1. diamond cubic silicon in Fd-3m, Ba_Si defect, charge +1, 1 unpaired electron, Ba relaxed off the site: hybrid DFT (HSE06) (remark: from a small supercell, whose images affect the defect strongly) distance from Ba to Si (the nearest Si among the neighbors of Ba and of its starting site) 3.00 Å, distance from Ba to Si (the 2nd nearest Si among the neighbors of Ba and of its starting site) 3.01 Å, distance from Ba to Si (the 3rd nearest Si among the neighbors of Ba and of its starting site) 3.10 Å, distance from Ba to Si (the 4th nearest Si among the neighbors of Ba and of its starting site) 3.12 Å, distance from Ba to Si (the 5th to 6th nearest Si among the neighbors of Ba and of its starting site) 3.24 Å